Simulation summary

formula; space group; case; theory; remark; result
β-ZrF4(100) plus one ZrF4 formula unit; -; reaction Zr(TMEDA)* + 4 F* → ZrF4(TMEDA)(g) (TMEDA = tetramethylethylenediamine) at the added Zr atom (originally bonded to 6 F), lateral cell area of 1.54 nm²; HSE06-D3(BJ)//r2SCAN+rVV10; not checked against measurements; energy cost of releasing the etch product from the surface into the gas phase 2.44 eV
4H-SiC; -; substitutional boron on the silicon site next to interstitial carbon, 4H host, h site of the Si sublattice, 0 charge state, spin-1/2, near-Cs symmetry; HSE06; -; "integrated spin density summed over all B sites -0.01 electrons; integrated spin density summed over all C sites 0.79 electrons; integrated spin density summed over all Si sites 0.22 electrons"
WOCl4; I4; -; optB88-vdW//rev-vdW-DF2; "not checked against measurements; has imaginary modes"; "ΔG_f at 200 °C (harmonic phonons) relative to solid W, O2(g) at 1 bar and Cl2(g) at 1 bar -1.114 eV/atom; ΔG_f at 300 °C (harmonic phonons) relative to solid W, O2(g) at 1 bar and Cl2(g) at 1 bar -1.049 eV/atom; ΔG_f at 400 °C (harmonic phonons) relative to solid W, O2(g) at 1 bar and Cl2(g) at 1 bar -0.985 eV/atom"
ion-pair production in the gas phase (e + CrO2Br → CrOBr⁺ + O⁻ + e); -; -; ωB97M-V//ωB97X-D3(BJ); "not checked against measurements; unsure, as CCSD(T) disagrees; the double hybrid and the other functionals disagree; a ground state's spin is unsure"; thermochemical reaction threshold ΔE(0 K) 11.89 eV
zircon-type HfSiO4; -; silicon vacancy, spin state with total moment 4 μB for defect charge +2 and 3 μB for defect charge +1, metastable form of the defect at charge +1; DD-r2SCAN; "the same atoms are lower as another defect; such values missed their lab check"; "ΔE_rel at q = +2, initial geometry q = +1 1.40 eV; S_HR in charge state +2, from the geometry of charge state +1 41; effective harmonic phonon energy of the q = +2 potential energy curve in the +2/+1 configuration coordinate diagram 29 meV; ΔE_rel at q = +1, initial geometry q = +2 1.40 eV; S_HR in charge state +1, from the geometry of charge state +2 38; effective harmonic phonon energy of the q = +1 potential energy curve in the +2/+1 configuration coordinate diagram 31 meV"
adsorbate-free Pt(111); -; "reaction Ru(dmbd)(CO)3 → C9H9O3Ru* + H* (dissociative adsorption; dmbd = 2,3-dimethylbutadiene), 1.07 nm² slab cell"; transition-state theory on rev-vdW-DF2//r2SCAN+rVV10; "r2SCAN+rVV10 missed its lab check on barriers; a higher saddle may lie on the way; its electronic state is in doubt"; "log10(k/s⁻¹) from the adsorbed state at 100 °C 0.2; log10(k/s⁻¹) from the adsorbed state at 200 °C 2.9; log10(k/s⁻¹) from the adsorbed state at 300 °C 4.7; log10(k/s⁻¹) from the adsorbed state at 400 °C 6.0"
otherwise H-saturated Ge(111); -; reaction Br* + H* → HBr(g) (recombinative desorption) at two neighbouring top atoms (Ge-Br and Ge-H), 1.25 nm² slab cell; HSE06-D3(BJ)//r2SCAN+rVV10; "r2SCAN+rVV10 missed its lab check on barriers; no saddle was found"; ΔE‡ 2.65 eV
ordered Hf0.5Zr0.5O2; Pc; oxygen divacancy, polar orthorhombic phase, Hf and Zr in alternate (001) planes, charge +1, spin 1/2, on the O site with 1 Hf and 2 Zr at a mean 2.11 Å and the O site with 2 Hf and 2 Zr at a mean 2.19 Å, about C1 symmetry, nucleus: O with 2 Hf at 2.06 to 2.11 Å and 1 Zr at 2.11 Å, 3.29 Å from the atom with the most spin; HSE06; -; "¹⁷O isotropic hyperfine coupling constant -6.60 MHz; electron–nuclear dipolar coupling constant T for ¹⁷O (A∥ = A_iso + 2T) -3.68 MHz; ¹⁷O NQCC 1.16 MHz; nuclear quadrupole coupling asymmetry η 0.15; Voronoi spin population of the atom 0.038 electrons; integrated s spin density inside the atomic PAW sphere 0.001 electrons"
HfCp2Cl2 adsorbed on bare Cu2O(111); -; adsorbed as the whole molecule, 0.81 per square nanometre; r2SCAN+rVV10; partly dissociated, with a bond stretched by over 18%; "E_def(surface) 0.98 eV; adsorbate deformation energy 2.10 eV; interaction energy of adsorbate and substrate frozen in their adsorbed geometries -5.92 eV; dispersion component of the adsorption energy from the nonlocal correlation functional -0.85 eV"
dissociative (e,2e) reaction of gas-phase CHI2 leading to neutral CHI and the I⁺ ion; -; -; PBE0-D3(BJ)//ωB97X-D3(BJ); "not checked against measurements; a ground state's spin is unsure"; thermochemical reaction threshold ΔE(0 K) 13.11 eV
an extra Ru atom in amorphous SiOₓ with x = 1.5; -; charge 0, mean over cells' lowest sites; r²SCAN; "not checked against measurements; the glass is a bond-switching model"; "solution energy with bulk ruthenium as the reference state 1.32 eV; solution energy with a gas-phase Ru atom as reference -4.95 eV"
porous OSG (SiCOH) network of composition Si27C18O45H54 with three Si atoms for every two methyl groups; -; one CH4 molecule, closest guest–host pair H···H at 2.90 Å, in one cell's bottleneck centred 3.16 Å from the nearest atom of the glass without the guest; r2SCAN+rVV10; the glass is a bond-switching model; "hop length 3.7 Å; largest net atomic displacement in the glass network on barrier crossing 0.1 Å; energy barrier for that single jump from its higher-energy side at coarser settings 0.03 eV; energy barrier for that single jump from its lower-energy side at coarser settings 0.05 eV"
oxygen vacancy (V_O) in amorphous gallium zinc oxide with Ga:Zn = 5:1; -; sample #5 (174 atoms), Fermi level at the CBM, relative to ½O2; r²SCAN; "a learned potential made the glass; not checked against measurements"; "formation energy at the most stable site in charge state +2 3.12 eV; formation energy at the most stable site in charge state 0 2.71 eV"
non-crystalline In–Ga–Zn oxide with [In]:[Ga]:[Zn] = 1:3:6; -; "H atom (neighbours Zn at 1.62 Å (which has 3 O), Zn at 1.69 Å (3 O); nearest O at 2.41 and 2.56 Å) at an O vacancy holding one H (charge -1; as H on metal; the missing O was bonded to 1 Ga and 2 Zn; nearest metals Ga at 1.5 Å, Zn at 1.7 Å, Zn at 1.8 Å, Zn at 2.7 Å and Ga at 3.3 Å)"; LAK on r2SCAN geometries; "such values missed their lab check, which had only other elements; a learned potential made the glass; metals trap two of the electrons, and in HSE06 such forms are almost never as stable as charge +1"; "nuclear quadrupole coupling constant C_Q of ²H 0.078 MHz; asymmetry parameter of the nuclear quadrupole interaction 0.28"
regular-density glassy SiO2 (structure created by bond switching); -; reaction Si-O + NH3 → Si-NH2 + H-O of one molecule with one Si-O bond, scission of one 1.64 Å bond chosen for its low-energy product, with 4 O around the attacked silicon and 2 Si subtending 143° at the leaving oxygen; r2SCAN+rVV10; "the glass is a bond-switching model; rough, as the saddle's unstable mode wasn't resolved"; ZPE correction to the TS energy (relative to the gas-phase molecule and the empty glass) 0.09 eV
H/Si(110) at a coverage of one H on every top-layer Si atom; -; etch step (*Si)(*SiH)2Si(OH) + H2O(g) + H2O(g) → (*SiH)2Si(OH)2 + *SiH + H2O(g) (H2O breaking the Si-Si back bond, with a second H2O as the proton's relay), periodic slab with a lateral area of 1.25 nm²; r2SCAN+rVV10; -; change in outward dipole moment per cell after the reaction step and removal of any gaseous product, relative to the surface before the step 0.09 e Å
N on S's site in free-standing monolayer 2H-WS2; -; -; rev-vdW-DF2; -; favored charge state with the Fermi energy at the gap centre -1 e
ZnGaInO4; P2/m; substitutional aluminum on the zinc site next to interstitial oxygen, Ga and Zn ordered in rows, charge 0, spin 1/2, about C1 symmetry, nucleus: Al with 5 O at 1.79 to 1.87 Å, part of the defect, 1.79 Å from the atom with the most spin; PBEsol on HSE06 geometries; this charge is never the stable one; "quadrupole coupling constant C_Q(²⁷Al) 9.40 MHz; Voronoi spin population of the atom -0.005 electrons"
acid dissociation [Al(C6H5O7)(H2O)3] ⇌ [Al(C6H5O7)(OH)(H2O)2]⁻ + H⁺ in water; -; ligand, in any protonation state: citrate; LC-ωPBE-D3(BJ)/SMD//B3LYP-D4 with no outer waters and a literature proton hydration energy; "the same calculation in ωB97M-V/SMD missed its lab check; the method's mean absolute error on like measurements is 4.1 log units"; pK_a at 25 °C 5.4
film of HfO2 on nitrided-SiO2/Si(001); -; "O atom (bonded to 4 Hf at 2.08 to 2.25 Å; 2.2 Å into the amorphous HfO2 from the SiO2/HfO2 interface nearest the channel's lower face) in a stack"; HSE06 ΔSCF; "atoms' shifts narrowly missed their lab check; one small model of the interface; includes this model's interface dipole"; O 1s core-electron binding-energy shift ΔE_b against the interior average of the amorphous SiO2 on the top face of the channel -0.62 eV
gas-phase ligand-exchange reaction AlH(CH3)2 + SiH2I2 → AlH(CH3)I + SiH2ICH3; -; -; ωB97X-D3(BJ); -; "d(Al–I) of the new bond in the first product 2.46 Å; first-product Mayer bond order for the newly created Al–I bond 1.16; partial atomic charge (Hirshfeld) on Al in product 1 0.49 e"
β-Si3N4(0001) with a mixed termination of 6.0 OH nm⁻² and 6.0 NH nm⁻²; -; etch step (*N)2(*NH)Si(OH) + HF(g) + HF(g) → (*N)2SiF(OH)···*NH2 + HF(g) (HF adding across the Si-N back bond (to *NH), with a second HF as the proton's relay), periodic slab with a lateral area of 1.50 nm²; rev-vdW-DF2//r2SCAN+rVV10; "r2SCAN+rVV10 missed its lab check on barriers; a higher saddle may lie on the way; the surface is metastable, as it has a lower form"; "ΔE‡ relative to the adsorbed reactants 0.87 eV; transition state energy E_TS referenced to the free reactants -0.24 eV; backward barrier from a reaction intermediate 0.79 eV; overall E_a (max. rise from any state to a later one, incl. desorption) 1.53 eV"
AlCl* → Al* + Cl* on Mo(110); -; -; r2SCAN+rVV10//rev-vdW-DF2; the same calculation in rev-vdW-DF2 missed its lab check; "activation energy (E_a) relative to the adsorbed reactant state 0.33 eV; energy of the activated complex relative to the reactant in the gas phase -2.86 eV"
substitutional Cl on the O site in amorphous In-Zn-O (In:Zn = 1:2); -; at an O site with original bond lengths of 1.92, 1.99 and 2.08 Å (Zn–O) and 2.10 Å (In–O); r²SCAN; "a learned potential made the glass; not checked against measurements; one site in one model"; "ΔE_rxn of O vacancy filling (½Cl2 reference, charge 0 → +1, E_F = E_C, negative when favored) -1.82 eV; ΔE_rxn of O vacancy filling (½Cl2 reference, charge +2 → +1, E_F = E_C, negative when favored) -1.05 eV"